First-principles data

rhombohedral Ba₂BiTaO₆ | r2SCAN+rVV10 | ρ 8.07 g/cc | formation energy with respect to competing phases 4 meV/atom | cohesive energy Ec 6.05 eV atom⁻¹
Pt₂AgCd (space group R3̄m, No. 166) | r2SCAN+rVV10 | atomic volume 16 Å³/atom
Zr₅CTe₃ (space group Pmm2, No. 25) | r²SCAN | B0 102 GPa
Ni₄Ga₃Ge₄ (space group R3m, No. 160) | r²SCAN | atomic volume 14 Å³/atom
MgAl₂SiSb₄ (space group I4̄, No. 82) | HSE06 with spin-orbit coupling | computed VBM–CBM gap 0.8 eV
AgIn₈GaAl₆O₂₄ (space group P6̄m2, No. 187) | r2SCANh | formation enthalpy -2.3 eV atom⁻¹
BiCuS₂ (space group C2/m, No. 12) | r2SCAN+D4 | formation enthalpy -0.3 eV atom⁻¹; vs experiment: BiCuS2 (Pnma): formation enthalpy -138.2 kJ/mol (298 K, EMF)
ordered Ge₀.₅Si₀.₅ (space group P2₁, No. 4) | HSE06 | computed VBM–CBM gap 1.0 eV; vs experiment: Ge0.5Si0.5 (alloy, amorphous): optical gap 1.43 eV (film, hydrogenated a-Si,Ge:H, about 50 at.% Ge, magnetron sputtered, Tauc plot)
CoScCrO₄ (space group Imma, No. 74), start: r²SCAN | G0W0@r2SCAN | r2SCAN+G0W0 band gap 2.71 eV | G0W0/r2SCAN lowest spin-allowed direct bandgap 2.71 eV | energy separation between spin-up and spin-down conduction band edges from one-shot GW on r2SCAN 0.60 eV | spin splitting ΔE_VBM (G₀W₀/r²SCAN) 1.22 eV
NaNiSi₂O₆ (space group C2/c, No. 15) | r²SCAN | atomic volume 11 Å³/atom
Ta₃S₂ (space group I4/mmm, No. 139) | r2SCAN+D4 | rigidity modulus 57 GPa | tensile modulus 138 GPa
Cs3PO4 (space group P213) | r²SCAN | formation enthalpy -2.3 eV atom⁻¹; vs experiment: Cs3PO4 (Pnma): formation enthalpy -1909 kJ/mol (298 K)